Simulation summary

At the r²SCAN+rVV10 level, a-Ti₀.₅₆Nb₀.₄₄O₂.₂₂ (remark: a learned potential made the glass; this method failed its lab check; its conductivities tend to be low) shows a 600 K thermal conductivity by the Allen-Feldman (AF) method of 1.11 W/(m K).
At the r²SCAN+rVV10 level, a-As₃₂Sb₃₁Te₃₇ (remark: a learned potential made the glass; this method failed its lab check; its conductivities tend to be low) shows a 100 K thermal conductivity by the Allen-Feldman (AF) method of 0.142 W/(m K), a 150 K thermal conductivity by the Allen-Feldman (AF) method of 0.148 W/(m K), a 200 K thermal conductivity by the Allen-Feldman (AF) method of 0.150 W/(m K), a 250 K thermal conductivity by the Allen-Feldman (AF) method of 0.151 W/(m K), a 400 K thermal conductivity by the Allen-Feldman (AF) method of 0.152 W/(m K) and a 500 K thermal conductivity by the Allen-Feldman (AF) method of 0.152 W/(m K).
According to r²SCAN+rVV10, a-Si₀.₆₆Al₀.₃₄OxNy (N/(N+O) = 0.35) (remark: a learned potential made the glass; this method failed its lab check; its conductivities tend to be low) has a 100 K thermal conductivity by the Allen-Feldman (AF) method of 0.471 W/(m K), a 150 K thermal conductivity by the Allen-Feldman (AF) method of 0.723 W/(m K), a 200 K thermal conductivity by the Allen-Feldman (AF) method of 0.910 W/(m K), a 250 K thermal conductivity by the Allen-Feldman (AF) method of 1.05 W/(m K), a 400 K thermal conductivity by the Allen-Feldman (AF) method of 1.30 W/(m K) and a 500 K thermal conductivity by the Allen-Feldman (AF) method of 1.38 W/(m K).
According to r²SCAN+rVV10, a-Al₀.₅₉Si₀.₃₃Sr₀.₀₈O₁.₆₂₅ (remark: a learned potential made the glass; this method failed its lab check; its conductivities tend to be low) has a 600 K thermal conductivity by the Allen-Feldman (AF) method of 1.30 W/(m K).
According to r²SCAN+rVV10, a-Hf₀.₇₈Ta₀.₂₂O₂.₁₁ (remark: a learned potential made the glass; this method failed its lab check; its conductivities tend to be low) has a 600 K thermal conductivity by the Allen-Feldman (AF) method of 0.961 W/(m K).
At the r²SCAN+rVV10 level, a-Hf₀.₆₃Si₀.₂₇Ta₀.₁O₂.₀₅ (remark: a learned potential made the glass; this method failed its lab check; its conductivities tend to be low) shows a 100 K thermal conductivity by the Allen-Feldman (AF) method of 0.330 W/(m K), a 150 K thermal conductivity by the Allen-Feldman (AF) method of 0.449 W/(m K), a 200 K thermal conductivity by the Allen-Feldman (AF) method of 0.538 W/(m K), a 250 K thermal conductivity by the Allen-Feldman (AF) method of 0.605 W/(m K), a 400 K thermal conductivity by the Allen-Feldman (AF) method of 0.720 W/(m K) and a 500 K thermal conductivity by the Allen-Feldman (AF) method of 0.759 W/(m K).
At the r²SCAN+rVV10 level, a-In₀.₆₈Ge₀.₁₉Zn₀.₁₃O₁.₅₃ (remark: a learned potential made the glass; this method failed its lab check; its conductivities tend to be low) shows a 600 K thermal conductivity by the Allen-Feldman (AF) method of 0.827 W/(m K).
According to r²SCAN+rVV10, a-Ti₀.₃₉Si₀.₃₇Hf₀.₂₄O₂ (remark: a learned potential made the glass; this method failed its lab check; its conductivities tend to be low) has a 600 K thermal conductivity by the Allen-Feldman (AF) method of 0.983 W/(m K).